First-principles data

The (100) surface of Ag2S3 (space group Fdd2) (12.0 Å film) was studied in PBEsol, where its valence band maximum below the vacuum level equals 5.42 eV. A neutral Ba interstitial in BaInVF6 (space group P3m1) (27-atom cell, from the pure elements) was studied in r2SCAN+D3(BJ)-ATM, where its E_form equals -1.70 eV. Pb_Sb in TiNb2Sb (space group #131) (on 1 of 8 sublattice sites) was studied in r2SCAN, where its substitution energy E_sub equals 1.41 eV. Within r2SCAN, Bi_Hg in CdHgZn2Te4 (space group #8) (on 1 of 4 sublattice sites) is found to have a unit-cell parameter a of 16.46 Å, a b of 4.457 Å, a lattice constant c of 7.796 Å, an average distance from the dopant site to its 4 nearest neighbors of 3.061 Å and a relative change in mean atomic volume of 0.807 %. Within mBEEF, RbCrSe2(11-20) surface (space group #166) (7.6 Å thick film) is found to have a magnetic moment per atom of 0.75 μB/atom. Within r2SCAN, Ti_Cr in WCr2 (space group #227) (on 1 of 16 sublattice sites) is found to have a substitution energy E_sub of -0.10 eV. Within PBEsol, GeS (germanium monosulfide) (space group #160) is found to have a formation enthalpy of -0.28 eV/atom. As measured, GeS (orthorhombic, Pnma) has a formation enthalpy of -69 kJ/mol, or -0.358 eV/atom. AlBiO4(100) surface (space group #65) (6.5 Å thick film) was studied in HISS+SOC (remark: doubtful: it includes the strain energy of another functional's geometry), where its surface energy per unit area equals 1.96 J m-2. Within PET-OMAD-S (machine-learned potential), Sr8Te3Se3 (space group #12) is found to have a B_0 of 26 GPa. Within HLE17, Ir5Rh4(100) surface (space group #139) (4.0 Å thick film) is found to have a work function of 4.81 eV. Within LDA, InGaAl4P6 (space group P1) is found to have a m_h* (harmonic average over directions) of 0.291 mₑ. Mn_Co (6-fold site) in NbCoCu (space group #38) (on 1 of 12 sublattice sites) was studied in PBEsol, where its electronic DOS in a window of about ±0.4 eV centered on the Fermi energy equals 1.238 states/eV per atom, its spin polarization ratio near the Fermi energy equals -0.66 %, its net μ_spin per cell equals 6.045 μ_B and its maximum site-projected spin moment equals 1.909 μ_B. Within rev-vdW-DF2, neutral v_H (site 3 of 5) in C6NH6Br3 (space group #11) (32-atom supercell, elemental reference states) is found to have an E_form of 2.79 eV. Within r2SCAN, neutral v_N in Mn3AuN (space group #221) (periodic cell with 35 atoms) (remark: not the ground state) is found to have an electronic DOS in a window of about ±0.4 eV centered on the Fermi energy of 0.309 states/eV per atom, a spin polarization ratio near the Fermi energy of -16.91 %, a net μ_spin per cell of 77.93 μ_B and a maximum site-projected spin moment of 3.692 μ_B. Within r2SCAN, a neutral H interstitial in MgZn6O7 (space group R3) (28-atom cell, from the pure elements) is found to have an E_form of 1.62 eV. A thin (110)-oriented layer of LaY3In2 (film thickness ca. 9 Å, Miller–Bravais indices {10-10} in the hexagonal parent, Al substitution at the outermost In positions) was studied in HSE06, where its calculated E_gap equals 0.00 eV. Sn_Al in Ca5Ag2Al (space group #69) (on 1 of 4 sublattice sites) was studied in SCAN+rVV10 (remark: doubtful: it includes the strain energy of another functional's geometry), where its substitution energy E_sub equals -1.44 eV. Within MEAM (force field), V4Pt(10-11) surface (space group #166) (10.5 Å thick film) is found to have a surface energy per unit area of 2.84 J m-2. Within r2SCAN, a neutral Ge-on-Ni antisite in Pd3Ni3Ge2Si (space group P31m) (27-atom cell) is found to have an electronic DOS in a window of about ±0.4 eV centered on the Fermi energy of 0.289 states/eV per atom. RhRu6 (space group #12) was studied in r2SCAN, where its electronic DOS in a window of about ±0.4 eV centered on the Fermi energy equals 1.032 states/eV per atom. Within v2-sregTM, Zr_Ti (next to 3 Se and 3 Te) in Ti2Pd3Te8Se2 (space group #156) (on 1 of 6 sublattice sites) is found to have an electronic DOS in a window of about ±0.4 eV centered on the Fermi energy of 0.570 states/eV per atom. Within HSE06, Te_S (site 1 of 3) in Cd5Zn3S3Se5 (space group #156) (on 1 of 9 sublattice sites) is found to have a calculated widest gap in the density of states around E_F of 1.603 eV and a calculated HOMO-LUMO energy gap ΔE_HL of 1.603 eV. Pt_Ir in D019 MoIr3 (on 1 of 18 sublattice sites) was studied in WC, where its electronic DOS in a window of about ±0.4 eV centered on the Fermi energy equals 0.674 states/eV per atom. Within PET-OMat-S+D3(BJ) (machine-learned potential), Pb_In (site 1 of 4) in In4Se3S (space group #160) (on 1 of 16 sublattice sites) is found to have a substitution energy E_sub of 1.08 eV. Within LDA, Zr6MnIn2 (space group #189) is found to have an electronic DOS in a window of about ±0.4 eV centered on the Fermi energy of 1.129 states/eV per atom. Lu3ScC3 (space group #9) was studied in r2SCAN+SOC (remark: doubtful: it includes the strain energy of another functional's geometry), where its formation enthalpy equals -0.59 eV/atom. Within HSE06, RbK5AsBi (space group P-6m2) is found to have a ΔH_mix relative to K6AsBi (P-6m2) and Rb6AsBi (P-6m2) of 17.2 meV atom⁻¹. Within r2SCAN+D3(BJ), orthorhombic SiP2 (space group Pnma) is found to have a unit-cell parameter a of 10.12 Å, a b of 3.430 Å, a lattice constant c of 14.04 Å, a volumetric mass density of 2.454 g/cm3, a mean nearest-neighbour (NN) spacing of 2.243 Å and an avg. interlayer spacing of 7.020 Å. Within r2SCAN, neutral v_Ru (8-fold site) in Nb2Ru3Al (space group #123) (periodic cell with 24 atoms) is found to have an electronic DOS in a window of about ±0.4 eV centered on the Fermi energy of 0.491 states/eV per atom. Neutral v_Ba (site 2 of 2) in Ba3ZrTi2O9 (space group #38) (30-atom supercell, elemental reference states) was studied in r2SCAN, where its E_form equals 10.12 eV. Within r2SCAN, LaIr4B4 (space group #86) is found to have a calculated E_gap of 0.00 eV. Neutral S_i in MgY2S4 (space group #36) (42-atom supercell, elemental reference states) was studied in r2SCAN+D3(BJ)-ATM, where its E_form equals 1.45 eV.